Within AM05, TiTaRu2Ga4 (P4mm) (remark: doubtful: it includes the strain energy of another functional's geometry) is found to have a formation energy of -0.28 eV/atom.